Calculations on bis(ethylcyclopentadienyl)ruthenium adsorbed on a full inhibitor layer of diethyl sulfide (bound by Et2S → C2H5S* + C2H5*; 2.5 per nm²) on bare Ru(0001) (1.57 nm² cell) with transition-state theory on rev-vdW-DF2//r2SCAN+rVV10 (remark: not checked against measurements; with estimated vibrations) yield an Arrhenius parameter Ea of molecular desorption at 250 °C of 0.60 eV, a log10 of the first-order rate constant for molecular desorption in s⁻¹ at 150 °C of 11.1 and a log10 of the first-order rate constant for molecular desorption in s⁻¹ at 250 °C of 12.5.

With transition-state theory on rev-vdW-DF2//r2SCAN+rVV10, we obtain for (dimethylamino)dimethyl(octyl)silane adsorbed on clean (110) surface of molybdenum (lateral cell area: 1.54 nm²) (remark: this method missed its lab check on desorption; crowded by its periodic images) an Arrhenius parameter Ea of molecular desorption at 250 °C of 1.85 eV, a log10 of the first-order rate constant for molecular desorption in s⁻¹ at 150 °C of -1.0, a log10 of the first-order rate constant for molecular desorption in s⁻¹ at 250 °C of 3.2, a log10 of the first-order rate constant for molecular desorption in s⁻¹ at 350 °C of 6.0 and a log10 of the first-order rate constant for molecular desorption in s⁻¹ at 450 °C of 8.0.

With transition-state theory on r2SCAN+rVV10, we obtain for TiCl4 adsorbed on a full inhibitor layer of acetic acid (bound by AcOH + OH* → C2H3O2* + H2O; 3.4 per nm²) on a-SiO2 with an OH site density of 4.1 sites/nm² (lateral cell area: 1.45 nm²) (remark: not checked against measurements; one patch of a glass that a learned potential made; the slab has a lower form; with estimated vibrations) an Arrhenius parameter Ea of molecular desorption at 250 °C of 0.84 eV, a log10 of the pre-exponential factor for molecular desorption in s⁻¹ at 250 °C of 17.6, a log10 of the first-order rate constant for molecular desorption in s⁻¹ at 150 °C of 7.7, a log10 of the first-order rate constant for molecular desorption in s⁻¹ at 250 °C of 9.6 and a log10 of the first-order rate constant for molecular desorption in s⁻¹ at 350 °C of 10.9.

Calculations on bis(tert-butylimido)bis(dimethylamido)molybdenum adsorbed on clean (111) surface of copper (lateral cell area: 1.48 nm²) with transition-state theory on optB88-vdW//r2SCAN+rVV10 (remark: not checked against measurements) yield an Arrhenius parameter Ea of molecular desorption at 250 °C of 1.37 eV, a log10 of the first-order rate constant for molecular desorption in s⁻¹ at 150 °C of 6.3, a log10 of the first-order rate constant for molecular desorption in s⁻¹ at 250 °C of 9.5, a log10 of the first-order rate constant for molecular desorption in s⁻¹ at 350 °C of 11.6 and a log10 of the first-order rate constant for molecular desorption in s⁻¹ at 450 °C of 13.1.

Calculations on bis(ethylcyclopentadienyl)ruthenium adsorbed on a full inhibitor layer of pyrrole (bound by pyrrole → C4H4N* + ½ H2; 3.9 per nm²), less one molecule per cell, on clean (100)-oriented TiN surface (lateral cell area: 1.78 nm²) with transition-state theory on rev-vdW-DF2//r2SCAN+rVV10 (remark: not checked against measurements; its electronic state is in doubt; the adsorbed precursor has a lower state, perhaps behind a barrier; the inhibitors move aside, over an unknown barrier; with estimated vibrations) yield an Arrhenius parameter Ea of molecular desorption at 250 °C of 0.83 eV, a log10 of the first-order rate constant for molecular desorption in s⁻¹ at 150 °C of 8.3, a log10 of the first-order rate constant for molecular desorption in s⁻¹ at 250 °C of 10.2 and a log10 of the first-order rate constant for molecular desorption in s⁻¹ at 350 °C of 11.5.

With transition-state theory on HSE06-D3(BJ)//r2SCAN+rVV10, we obtain for TiI4 adsorbed on a-Si3N4 surface bearing 4.3 NH2 groups and 4.3 NH groups per nm² (lateral cell area: 1.16 nm²) (remark: not checked against measurements; one patch of a glass that a learned potential made; the slab has a lower form) an Arrhenius parameter Ea of molecular desorption at 250 °C of 1.74 eV, a log10 of the first-order rate constant for molecular desorption in s⁻¹ at 150 °C of -2.8, a log10 of the first-order rate constant for molecular desorption in s⁻¹ at 250 °C of 1.1, a log10 of the first-order rate constant for molecular desorption in s⁻¹ at 350 °C of 3.8 and a log10 of the first-order rate constant for molecular desorption in s⁻¹ at 450 °C of 5.7.

With transition-state theory on optB88-vdW//r2SCAN+rVV10, we obtain for HfCl4 adsorbed on clean (110) surface of tungsten (lateral cell area: 1.13 nm²) (remark: not checked against measurements) an Arrhenius parameter Ea of molecular desorption at 250 °C of 2.60 eV, a log10 of the first-order rate constant for molecular desorption in s⁻¹ at 150 °C of -13.5, a log10 of the first-order rate constant for molecular desorption in s⁻¹ at 250 °C of -7.6, a log10 of the first-order rate constant for molecular desorption in s⁻¹ at 350 °C of -3.6 and a log10 of the first-order rate constant for molecular desorption in s⁻¹ at 450 °C of -0.7.

With transition-state theory on r2SCAN+rVV10, we obtain for HfCl4 adsorbed on a-Al2O3 with an OH site density of 7.2 sites/nm² (lateral cell area: 1.11 nm²) (remark: not checked against measurements; includes a surface proton's move; one patch of a glass that a learned potential made; the slab has a lower form) an Arrhenius parameter Ea of molecular desorption at 250 °C of 2.46 eV, a log10 of the pre-exponential factor for molecular desorption in s⁻¹ at 250 °C of 18.3, a log10 of the first-order rate constant for molecular desorption in s⁻¹ at 150 °C of -11.1, a log10 of the first-order rate constant for molecular desorption in s⁻¹ at 250 °C of -5.4, a log10 of the first-order rate constant for molecular desorption in s⁻¹ at 350 °C of -1.6 and a log10 of the first-order rate constant for molecular desorption in s⁻¹ at 450 °C of 1.1.

Calculations on tricarbonyl(trimethylenemethane)ruthenium adsorbed on bare C54-TiSi2(001) (1.57 nm² cell) with transition-state theory on r2SCAN+rVV10 (remark: not checked against measurements; the slab has a lower form) yield an Arrhenius parameter Ea of molecular desorption at 250 °C of 2.99 eV, a log10 of the pre-exponential factor for molecular desorption in s⁻¹ at 250 °C of 20.8, a log10 of the first-order rate constant for molecular desorption in s⁻¹ at 150 °C of -14.8, a log10 of the first-order rate constant for molecular desorption in s⁻¹ at 250 °C of -8.0, a log10 of the first-order rate constant for molecular desorption in s⁻¹ at 350 °C of -3.4 and a log10 of the first-order rate constant for molecular desorption in s⁻¹ at 450 °C of -0.1.

Calculations on TiCl4 adsorbed on a full inhibitor layer of butanethiol (bound by BuSH + OH* → C4H9S* + H2O; 2.7 per nm²) on amorphous TiO2 with 4.1 OH per nm² (1.46 nm² cell) with transition-state theory on HSE06-D3(BJ)//r2SCAN+rVV10 (remark: not checked against measurements; one patch of a glass that a learned potential made; with estimated vibrations) yield an Arrhenius parameter Ea of molecular desorption at 250 °C of 1.86 eV, a log10 of the first-order rate constant for molecular desorption in s⁻¹ at 150 °C of -5.0, a log10 of the first-order rate constant for molecular desorption in s⁻¹ at 250 °C of -0.8 and a log10 of the first-order rate constant for molecular desorption in s⁻¹ at 350 °C of 2.1.

With transition-state theory on r2SCAN+rVV10, we obtain for MoO2Br2 adsorbed on clean (111) surface of platinum (lateral cell area: 1.07 nm²) (remark: its electronic state is in doubt; the adsorbed molecule has a nearly broken bond) an Arrhenius parameter Ea of molecular desorption at 250 °C of 2.01 eV, a log10 of the pre-exponential factor for molecular desorption in s⁻¹ at 250 °C of 17.6, a log10 of the first-order rate constant for molecular desorption in s⁻¹ at 150 °C of -6.4, a log10 of the first-order rate constant for molecular desorption in s⁻¹ at 250 °C of -1.8, a log10 of the first-order rate constant for molecular desorption in s⁻¹ at 350 °C of 1.3 and a log10 of the first-order rate constant for molecular desorption in s⁻¹ at 450 °C of 3.5.

Calculations on MoO2Cl2 adsorbed on a full inhibitor layer of bis(dimethylamino)dimethylsilane (bound by SiMe2(NMe2)2 + H* → SiC4H12N* + C2H7N; 3.1 per nm²) on a-Ta2O5 with an OH site density of 4.7 sites/nm² (lateral cell area: 1.27 nm²) with transition-state theory on r2SCAN+rVV10 (remark: not checked against measurements; one patch of a glass that a learned potential made; the slab has a lower form; with estimated vibrations) yield an Arrhenius parameter Ea of molecular desorption at 400 °C of 0.90 eV, a log10 of the pre-exponential factor for molecular desorption in s⁻¹ at 400 °C of 18.1, a log10 of the first-order rate constant for molecular desorption in s⁻¹ at 250 °C of 9.4, a log10 of the first-order rate constant for molecular desorption in s⁻¹ at 400 °C of 11.3 and a log10 of the first-order rate constant for molecular desorption in s⁻¹ at 550 °C of 12.5.

Calculations on MoCl5 adsorbed on a full inhibitor layer of 3-hexyne (bound by hexyne + H* → C6H11*; 2.5 per nm²), less one molecule per cell, on a-HfO2 with an OH site density of 6.7 sites/nm² (lateral cell area: 1.19 nm²) with transition-state theory on HSE06-D3(BJ)//r2SCAN+rVV10 (remark: not checked against measurements; one patch of a glass that a learned potential made; with estimated vibrations) yield an Arrhenius parameter Ea of molecular desorption at 400 °C of 2.11 eV, a log10 of the first-order rate constant for molecular desorption in s⁻¹ at 250 °C of -1.6, a log10 of the first-order rate constant for molecular desorption in s⁻¹ at 400 °C of 2.9 and a log10 of the first-order rate constant for molecular desorption in s⁻¹ at 550 °C of 5.8.